Simulation summary

compound & system & functional & remark & interfacial O–Mo contact density (O in the film, Mo in the electrode) [per nm²] & length of the shortest contact between oxygen in the film and molybdenum in the electrode [angstrom] & mean contact distance d(O_film–Mo_electrode) [angstrom] & interfacial Hf–Mo contact density (Hf in the film, Mo in the electrode) [per nm²] & length of the shortest contact between hafnium in the film and molybdenum in the electrode [angstrom] & mean contact distance d(Hf_film–Mo_electrode) [angstrom] \\
\hline
polar Pca2_1 Hf0.5Zr0.5O2(001) slab between the (110) faces of two molybdenum electrodes shorted together & 8 cation planes thick, ordered alloy, bcc Mo strained to fit the film, abrupt single-domain model, polarization counted from cubic fluorite, with 1/2 O removed and 1/2 F added for each outermost cation at its top interface, polarized toward the top interface, at the interface that the polarization points away from & r2SCAN+rVV10 & not checked against measurements & 18.9 & 2.07 & 2.18 & 12.6 & 2.94 & 3.41 \\